r2SCAN+U gives CsNaFe9(PO4)6F2 (space group P-1) an electron m* at 16° relative to [011̄] of 8.3 m0, an electron m* at 13° relative to [11̄1̄] of 9.3 m0 and an electron m* at 8° relative to [110] of 11 m0.

r2SCAN+rVV10 predicts that C₃₀H₂₂Fe₂N₄O₄ (space group #2) has an electron effective mass m* of 10.00 m0.

r2SCAN gives Ca₂Ni₃AgAs₄ (space group #115) a ⟨q_Bader⟩(Ca) of 1.43 e, a ⟨q_Bader⟩(Ni) of -0.10 e, a ⟨q_Bader⟩(Ag) of -0.10 e and a ⟨q_Bader⟩(As) of -0.62 e.

r2SCAN gives TaGa2Al (space group I4/mmm) an absorption cross section per unit volume of a small sphere in water from 400 to 700 nm of 5.7 μm²/μm³ and an absorption cross section per unit volume of a small sphere in water from 700 to 1350 nm of 1.9 μm²/μm³.

r2SCAN predicts that Ba₂Sr₆RhIr (space group #225) has a net magnetic moment μ of 0.23 μ_B/atom.

r2SCAN+rVV10 gives Mg₂HgZn₂Se₅ (space group #119) a hydrostatic pressure coefficient of the energy gap of 52.1 meV/GPa, a calculated V(dE_g/dV) of -2.99 eV, a calculated change in the smallest direct energy gap per unit volumetric strain of -2.99 eV and a bulk modulus of elasticity of 57.5 GPa.

HSE06 gives TlCrS₂ (space group #11) a calculated band-gap energy of 1.10 eV.

r2SCAN+U gives BaLuFe₄O₇ (space group #4) a C11 of 158 GPa, a C12 of 110 GPa, a C13 of 77.8 GPa, a C22 of 183 GPa, a C23 of 104 GPa and a C33 of 172 GPa.

r2SCAN+rVV10 shifted to the HSE06 gap gives RbGdCdTe3 (space group Cmcm) a refractive index along the a axis at 589 nm of 2.92, a b-axis refractive index at 589 nm of 2.69 and a refractive index along the c axis at 589 nm of 2.90.

r2SCAN predicts that Pd₇Pt₂Ga₂ (space group #44) has a reflectivity for light of wavelength 450 nm of 58 %, a reflectivity for light of wavelength 550 nm of 64 %, a reflectivity for light of wavelength 633 nm of 66 % and a reflectivity for light of wavelength 650 nm of 67 %.

r2SCAN gives Ba₈GaGe₂ (space group #12) a net magnetic moment μ of 0.00 μ_B/atom.

r2SCAN gives Rb2NaNpF6 (space group P-1) an energy offset ΔE to the next same-spin valence band of 0.18 eV.

r2SCAN gives LaCuSnSeS₂ (space group #63) a mean atomic volume of 24.5 Å^3/atom.

r2SCAN+rVV10 gives Zr₃GeTe₃ (space group #214) a Te 5s electron count per atom (filled states) of 1.7, a centroid of the occupied Te 5s PDOS (EF = 0) of -11.63 eV, a Te 5p electron count per atom (filled states) of 4.4 and a centroid of the occupied Te 5p PDOS (EF = 0) of -3.26 eV.

r2SCAN predicts that La₂MgPd₄Zn₃ (space group #115) has a heat of formation of -0.67 eV atom⁻¹.

r2SCAN+rVV10 predicts that C18H22CuN4O8S2 (space group P-1) has a C 2p electron count per atom (filled states) of 2.7, an occupied C 2p band center relative to the valence band maximum of -5.78 eV, an O 2p electron count per atom (filled states) of 4.8, an occupied O 2p band center relative to the valence band maximum of -4.03 eV, a S 3p electron count per atom (filled states) of 1.4 and an occupied S 3p band center relative to the valence band maximum of -7.31 eV.

r2SCAN gives Ti2Cu (space group I4/mmm) a Ti 3d electron count per atom (filled states) of 3.0, a centroid of the occupied Ti 3d PDOS (EF = 0) of -1.46 eV, a Cu 3d electron count per atom (filled states) of 9.7 and a centroid of the occupied Cu 3d PDOS (EF = 0) of -3.55 eV.

r2SCAN predicts that Cs₂LiAgF₆ (space group #164) has an electron effective mass m* of 36.00 m0.

r2SCAN gives YNpO4(OH)2 (space group P-1) an E_above_hull of 41 meV per atom, a cohesive energy Ec of 5.49 eV atom⁻¹, a density of 5.67 g/cm³ and a DFT+SOC formation energy of -2.500 eV atom⁻¹.

r2SCAN+rVV10 predicts that C18H16Cl2N4O2S2 (space group P-1) has an unsigned quadrupole coupling constant (QCC) of S of 34.4 MHz, a highest-frequency S NQR line of 18.7 MHz, an EFG tensor eigenvalue Vzz for Cl of 34.8 ×10²¹ V/m², an asymmetry parameter of the electric field gradient at Cl of 0.14, an unsigned quadrupole coupling constant (QCC) of Cl of 68.7 MHz and a highest-frequency Cl NQR line of 34.5 MHz.

r2SCAN gives Hf₆PtSe₂ (space group #189) (remark: metallic, and in good metals electrons carry most of the heat) a ratio of bulk modulus to shear modulus of 2.28, a vl of 4.06 km/s, a vt of 2.14 km/s, a mean sound speed of 2.39 km/s, a Debye temperature of 264 K and a κL,min of 0.64 W/mK.

r2SCAN predicts that La2Pd2GeBi (space group P-6m2) has a density of 8.48 g/cm³.

r2SCAN+U predicts that Cu3Fe2(SeO3)6 (space group P21/c) has a first-neighbor distance r(Se–O) of 1.68 angstrom, a first-neighbor distance r(Cu–O) of 1.91 angstrom and a first-neighbor distance r(Fe–O) of 1.98 angstrom.

r2SCAN predicts that BaRh₃Si₆ (space group #63) has a bulk resistivity times mean free path along the axis where the product is largest of 117 ×10⁻¹⁶ Ω m².

r2SCAN+rVV10 gives Cs3SiTe3 (space group C2/m) an EFG tensor eigenvalue Vzz for Si of -2.01 ×10²¹ V/m² and an asymmetry parameter of the electric field gradient at Si of 0.02.

r2SCAN gives HfNb₃Mn₈ (space group #8) a N(EF) of 0.77 per eV per atom.

r2SCAN predicts that Y2IrGe (space group P21/m) has a CIELAB lightness L* of 74, an a* (CIELAB colour) of 1, a CIELAB b* of 5 and a chroma C* of 5.

HSE06 predicts that PaS₂Br₂ (space group #12) has a calculated min. direct gap of 1.86 eV.

r2SCAN+U gives NaSnMoF₆ (space group #163) an E_above_hull of 53 meV per atom, a density of 4.20 g/cm³ and a DFT+SOC formation energy of -2.681 eV atom⁻¹.

r2SCAN gives Hf₂MoZn (space group #123) a modulus of elasticity in shear of 51.8 GPa, an elastic modulus of 137 GPa, a Poisson's ratio of 0.33, a density of 11.8 g/cm³, a bulk modulus of elasticity of 130 GPa and an elastic anisotropy (universal index) of 0.15.

r2SCAN+rVV10 shifted to the HSE06 gap gives GeSe (space group #87) a calculated excess of the optical onset over the energy gap of 0.24 eV, a direct absorption onset at α = 10 μm⁻¹ of 1.76 eV and a theoretical maximum power conversion efficiency of a 0.5 μm thick solar cell from direct absorption of 24.9 %.

r2SCAN gives ScTaFeRu (space group P4mm) a C11 of 363 GPa, a C12 of 101 GPa, a C13 of 83.5 GPa, a C33 of 315 GPa, a C44 of 75.9 GPa and a C66 of 83.7 GPa.